When Cs₂AgAlAs₂ [Ibam, orthorhombic] is calculated with r²SCAN+rVV10, the formation energy is -0.58 eV/atom.
We ran r2SCAN on Mg₁₄ZrAl [P6̄m2, hexagonal] and found that its formation energy is 0.02 eV/atom.
We ran r2SCAN on InSn₄ [Immm, orthorhombic] and found that its formation energy is 0.19 eV/atom.
When EuAsO₂I [P2₁/m, monoclinic] is calculated with r2SCAN, the formation energy is -1.87 eV/atom.
When Ti₂Ni₉Al [P4/mmm, tetragonal] is calculated with r2SCAN, the formation energy is -0.46 eV/atom.
We ran r²SCAN+rVV10 on LaY2Sb2 [P4/mbm] and found that its formation energy is -1.13 eV/atom.
We ran r2SCAN on SrCrIn₅ [P4/mmm, tetragonal] and found that its formation energy is -0.21 eV/atom.
We ran r2SCAN on NiInSb [F4̄3m, cubic] and found that its formation energy is -0.19 eV/atom.
When Rb₂Ti(PO₄)₂ [P3̄, trigonal] is calculated with r2SCAN, the formation energy is -2.69 eV/atom.
We ran r²SCAN+rVV10 on RbCrSnTe₃ [P2₁/m, monoclinic] and found that its formation energy is -0.62 eV/atom.
When CaRhZn₄ [F4̄3m, cubic] is calculated with r2SCAN, the formation energy is -0.32 eV/atom.
We ran r²SCAN+rVV10 on Rb₈O₃Cl₂ [C2/m, monoclinic] and found that its formation energy is -1.44 eV/atom.
We ran r2SCAN on ZrSi2-type LuGe₂ and found that its formation energy is -0.59 eV/atom.
In the lab, Al2S3 (P61) shows a formation enthalpy of -172.9 kcal/mol, or -1.5 eV/atom (298 K, combustion microbomb calorimetry). When alpha-Al2S3 [P61] is calculated with r2SCAN, the formation energy is -1.24 eV/atom.
We ran r2SCAN on Mg₂Pt₅Cu [I4/mmm, tetragonal] and found that its formation energy is -0.60 eV/atom.
We ran r2SCAN on ZrPdGe [Pnma] and found that its formation energy is -0.95 eV/atom.